DFT results

Compound, Symmetry, System, Functional, Remark, Result
SnSTe (Te fraction 0.1), No. 62, disordered solid solution, r2SCAN+rVV10, -, formation energy per atom -0.48 eV atom⁻¹
CaPt2Al2(103) surface, No. 139, "Al-terminated, with Pt beneath", r²SCAN, -, surface energy γ 1.19 J/m2
AgInGeTe4, No. 82, antimony incorporated on the germanium sublattice (SbGe), r2SCAN+rVV10 with HSE06 band edges, further charges may be stable, (+/0) donor level above the valence band 0.75 eV; (+/0) donor level below the conduction band 0.60 eV
Sr9Cu2Zn4O14, No. 12, "zinc on the strontium site (ZnSr), atomic position 4i: 0.19, 0, 0.73", r2SCAN with HSE06 band edges, -, no. of unpaired electrons for defect charge +1 1; no. of unpaired electrons for defect charge 0 0.00; no. of unpaired electrons for defect charge -1 1; no. of unpaired electrons for defect charge -2 0.00
SrSc0.5Tb1.5S4, Pnma, random alloy, HSE06, 4f levels left out, theoretical band gap E_g 2.58 eV
ordered FeSe1.5S0.5(110) surface, No. 6, "terminated by 2 Se, with 2 Fe beneath, from the bulk band edges", r²SCAN, -, EA 4.15 eV
Bi3S4(20-1) surface, No. 12, "BiS-terminated, with S beneath", r2SCAN+rVV10, -, isotropic surface stress f (tensile positive) 0.1 N/m
Y2Fe2O7, No. 227, -, r²SCAN, -, magnetic moment on the iron atom 3.36 Bohr magnetons